Calculated properties

- CdMgNa2F6 (P21/c, No. 14): r2SCAN mean Bader charge (Na) 0.91 e, mean Bader charge (Mg) 1.79 e, mean Bader charge (Cd) 1.49 e, mean Bader charge (F) -0.85 e
- GaIn3Ag (Cmce, No. 64): r2SCAN mean Bader charge (Ag) -0.39 e, mean Bader charge (In) 0.19 e, mean Bader charge (Ga) -0.17 e
- ZnPt6Nb (P4/mmm, No. 123): r2SCAN mean Bader charge (Nb) 1.76 e, mean Bader charge (Pt) -0.42 e, mean Bader charge (Zn) 0.76 e
- NiCO4 (P21): r²SCAN+U mean Bader charge (Ni) 1.43 e, mean Bader charge (C) 2.38 e, mean Bader charge (O) -0.95 e
- Cs2SbF5 (Cmcm, No. 63): r2SCAN mean Bader charge (Cs) 0.93 e, mean Bader charge (Sb) 2.17 e, mean Bader charge (F) -0.80 e
- AlFe (P4/mmm, No. 123): r2SCAN mean Bader charge (Fe) -1.39 e, mean Bader charge (Al) 1.39 e
- MoVO2 (Pc, No. 7): r²SCAN+U mean Bader charge (V) 1.94 e, mean Bader charge (Mo) 0.69 e, mean Bader charge (O) -1.31 e
- C9H5AsS2 (P21/c, No. 14): r²SCAN+rVV10 mean Bader charge (C) -0.19 e, mean Bader charge (H) 0.09 e, mean Bader charge (As) 0.78 e, mean Bader charge (S) 0.24 e